First-principles data

Experimentally, Zn2SiO4 (willemite, R-3) has a band gap of 5.4 eV. With r2SCAN+rVV10, we obtain for Zn2SiO4 [Pbam, No. 55] a theoretical direct band gap of 3.096 eV.